r2SCAN+D3(BJ) predicts that a sheet of I6 Mn2 Pb1 in #12 (1 monolayer) has an E_vac − E_CBM of 3.69 eV.
r2SCAN-L predicts that a neutral Se vacancy (site 1 of 3) in BaSe3 in Pc (32-atom cell, Se-rich) (remark: doubtful: it includes the strain energy of another functional's geometry) has a defect formation energy of 0.45 eV.
SOGGA gives the Au3 Cu2 Zr3(10-10) surface in #189 (film thickness 17.8 Å) a density of states N(E) averaged over approximately E_F ± 0.2 eV of 0.982 states/eV per atom.
revTPSS predicts that Ge2 Pt1 Zr2 in #127 (remark: doubtful: the average over energy may be far from the value at the Fermi level itself, and can even change the other way) has a density of states N(E) averaged over approximately E_F ± 0.4 eV of 0.479 states/eV per atom.
LAK gives a neutral Cs vacancy in Cs2PdH2 in Pnnm (30-atom cell, from the pure elements) (remark: doubtful: it includes the strain energy of another functional's geometry) a defect formation energy of 2.52 eV.
DFT-HSE06 predicts that the (010) surface of Y2S3 in Pnma (5.7 Å film) has an E_vac − E_CBM of 3.47 eV.
DFT-r2SCAN predicts that Rh substituting for Ge in ilmenite-type ZnGeO3 in R-3 (1 in 8) (remark: doubtful: the run may have ended in a false, metastable or unconverged electronic or spin state) has a largest local magnetic moment (spin contribution) of 0.508 Bohr magnetons.
DFT-HSE06 gives the Al1 Ba1 Zn2(11-20) surface in #160 (film thickness 8.7 Å) an E_vac − E_F of 2.78 eV.
PET-OMat-S (machine-learned potential) gives the Hg1 Mg2 Se5 Zn2(11-20) surface in #160 (film thickness 6.2 Å) a surface energy per unit area of 0.32 J/m^2.
WC predicts that the Au1 C1 Mn2(11-20) surface in #166 (film thickness 5.8 Å) has a net magnetic moment μ of 1.27 μ_B/atom.
DFT-r2SCAN predicts that the Ca2 Mo1 O5(100) surface in #5 (film thickness 4.3 Å) has a surface energy per unit area of 1.40 J/m^2.
r2SCAN+SOC predicts that neutral V_Sr (14-fold site) in Au4 Mg4 Sr3 in #71 (cell size N_atoms = 33) has a density of states N(E) averaged over approximately E_F ± 0.4 eV of 0.431 states/eV per atom.
r2SCAN+SOC gives Ca1 La2 Pt2 in #127 a density of states N(E) averaged over approximately E_F ± 0.2 eV of 0.764 states/eV per atom.
HSE06+D3(BJ) gives I_Se (6-fold site) in Bi3 Se4 in #166 (1 of 16 replaced) a density of states N(E) averaged over approximately E_F ± 0.4 eV of 0.346 states/eV per atom.
r2SCAN+rVV10 predicts that the (111) face of vacancy-ordered double perovskite potassium hexachlorotitanate(IV) (film thickness 11.2 Å) has a surface energy per unit area of 0.16 J/m^2.
DFT-r2SCAN gives Pt5 Rh2 Ru7 in #156 a density of states N(E) averaged over approximately E_F ± 0.4 eV of 1.159 states/eV per atom.
DFT-PBEsol gives the In1 Pd2 Pu2(101) surface in #127 (film thickness 6.9 Å) (remark: not the ground state) a density of states N(E) averaged over approximately E_F ± 0.2 eV of 3.544 states/eV per atom, a spin polarisation near the Fermi level of 87.02 % and a largest local magnetic moment (spin contribution) of 5.088 Bohr magnetons.
DFT-r2SCAN predicts that B2 Cr1 Ga1 O6 in #148 has a calculated maximum gap around the Fermi energy of 3.086 eV and a calculated gap between the highest occupied and lowest unoccupied levels of 3.086 eV.
DFT-r2SCAN gives neutral Ru_La in La1 Ru2 Si2 Sr1 in #99 (24-atom supercell, elemental reference states) a defect formation energy of 4.03 eV.
DFT-PBEsol gives the (100) surface of Ti2RhSi2 in P4/mbm (12.2 Å film) an E_vac − E_F of 4.20 eV.
SOGGA predicts that a neutral O interstitial in Pd7Cu3 in C2/m (30-atom cell, Pd-rich) (remark: doubtful: it includes the strain energy of another functional's geometry) has a defect formation energy of 0.63 eV.
HSEsol predicts that the (11-20) surface of LiBaP in P63/mmc (6.7 Å film) has an E_vac − E_CBM of 2.52 eV.
MGGAC gives Se_P (3-fold site) in Ni1 P1 V1 in #189 (1 of 9 replaced) a density of states N(E) averaged over approximately E_F ± 0.4 eV of 0.852 states/eV per atom.
MACE-MPA-0 (machine-learned potential) predicts that LaCoPdSb2 in P4/nmm has a c44 of 27.00 GPa, a ν_VRH of 0.355, an aggregate compressional wave velocity V_P of 3.887 km/s, a polycrystalline transverse sound velocity of 1.841 km/s and a Debye temperature derived from elastic moduli of 222.1 K.